Computed values

1. Ti-N bond-breaking reaction in wet etching of an oxidized titanium nitride surface (modeled as the cluster TiF3-NHTi(OH)3) by aqueous H3PO4, 3 additional explicit waters, etchant concentration 1 mol/L, via initial coordination of the entering group to the metal: LC-ωPBE-D3(BJ)/SMD//B3LYP-D4 (remark: this method missed its lab check; includes the metal's uptake of water; the metal may hold too few waters; forms with a further bridge, which can be much lower, were left out) free energy of the pre-reaction complex with respect to the isolated reactants at 25 °C -84.1 kJ/mol, ΔG_TS1 relative to the sum of the isolated reactants (Ti–O bond making, T = 25 °C) -57.3 kJ/mol, Gibbs free energy of the intermediate (bond intact, new non-water ligand on the metal) relative to the separated reactants at 25 °C -113.9 kJ/mol, Gibbs free energy of the product complex relative to the separated reactants at 25 °C -172.6 kJ/mol
2. an O vacancy near the interface of SiO2 on 4H-SiC(1-100), 1.3 Å into the amorphous SiO2 from interface 1, at a site bonded to 2 Si: TASK (remark: one site in one model; a metastable level in HSE06; its rebonding leaves an atom further out short of a bond; not converged with the cell's size; the same calculation in HSE06 missed its lab check) (+2/+1) charge transition level above the VBM of 4H-SiC 0.45 eV
3. N2H4* dissociation to NH2NH* and H* on Ru(0001) with 1.9 preadsorbed methylcyclopentadienyl groups per nm², in-plane cell area 1.59 nm²: RPBE//rev-vdW-DF2 (remark: the clean surface's cell may differ in width) ΔETS relative to the clean surface (gas-phase reference for both) 0.42 eV
4. SiFCH3* → CH3* + SiF* on Si/Ti-terminated Ti5Si3(0001): RPBE//rev-vdW-DF2 (remark: the program warned about an electronic state) intrinsic activation energy of the surface step, from the adsorbed reactant 1.49 eV